Computed values

Cu3Co (space group #187) by DFT-r2SCAN => volumetric mass density 9.14 g/cm³, energy relative to competing phases 79 meV per atom, atomisation energy per atom 4.02 eV/atom, DOS at the Fermi level 0.52 per eV per atom
CuScO3 (space group Pnma) by r2SCAN+U => volume 9.8 A^3/atom
Fe2GeS4 (iron germanium sulfide) (space group #62), (011)-oriented surface by DFT-r2SCAN => specific surface energy 0.47 J/m^2
Hg2GeSe4 (space group #111) by DD-RSH-CAM with spin-orbit coupling => calculated minimum direct energy gap less the fundamental gap with the dielectric-dependent range-separated hybrid DD-RSH-CAM 0.00 eV
SrGe2 (space group I41/amd), spin-orbit: if heavy by anisotropic Eliashberg theory in r2SCAN => T_c (anisotropic Eliashberg, r2SCAN, any SOC correction included) 6.8 K
Tl2SrTiSe4 (space group P21212), (012) surface by r2SCAN+rVV10 => specific surface energy 0.39 J/m^2
W2Li3N4 (space group #187), (0001)-oriented surface by DFT-r2SCAN => specific surface energy 0.21 J/m^2
ThGd2SrAs4 (space group #13) by DFT-r2SCAN => calculated E_g (direct) 0.15 eV